Simulation summary

Au1 In1 S2 (No. 115) was studied in RPA@r²SCAN, where its formation enthalpy equals -0.39 eV/atom.

Cu1 P1 Pd1 (No. 129) was studied in DFT-r2SCAN, where its formation enthalpy equals -0.18 eV/atom.

C2 Cd1 Sn1 Ti4 (No. 187) was studied in r²SCAN+rVV10, where its formation enthalpy equals -0.77 eV/atom.

Within revTPSS, MgCdHg2Te4 (P-42m) is found to have a formation enthalpy of -0.36 eV/atom.

Ge1 Sn1 (No. 36) was studied in DFT (LDA), where its formation enthalpy equals 0.34 eV/atom.

Ca2 P2 Sr1 (No. 164) was studied in AM05, where its formation enthalpy equals -1.17 eV/atom.

Within AM05, Bi2 O7 Sc2 Sr1 (No. 155) (remark: doubtful: it includes the strain energy of another functional's geometry) is found to have a formation enthalpy of -2.30 eV/atom.

Within DFT-PBEsol, Co4 Mo1 (No. 87) is found to have a formation enthalpy of 0.03 eV/atom.

Within rev-vdW-DF2, As1 Mg2 Ni3 (No. 166) is found to have a formation enthalpy of -0.38 eV/atom.

Within DFT-PBEsol, Ag1 Sr1 (No. 166) is found to have a formation enthalpy of -0.20 eV/atom.

Al1 Ti2 (No. 194) was studied in DFT-r2SCAN, where its formation enthalpy equals -0.35 eV/atom.

Within DFT-PBEsol, Hg1 Pb3 S1 Te3 (No. 6) is found to have a formation enthalpy of -0.24 eV/atom.